MgCoO2 [Pmn21], (100) face, t_film = 6.6 Å; DFT (r2SCAN) (remark: not the ground state); maximum site-projected spin moment 2.412 μB
MgZn2O3, (010)-oriented slab, parent-cubic {110} orientation, thickness of about 15 Å, with replacement of the outermost zinc by cobalt; DFT (PBE); maximum site-projected spin moment 2.235 μB
VOCl [Pmmn]; PBE+U; maximum site-projected spin moment 1.858 μB [measured: ordered moment 1.48 μB (orthorhombic, for V, 4 K)]
Ga2AlN3 [P3m1], neutral Al vacancy defect (site 2 of 2), 48-atom simulation cell; DFT (PBEsol); maximum site-projected spin moment 0.442 μB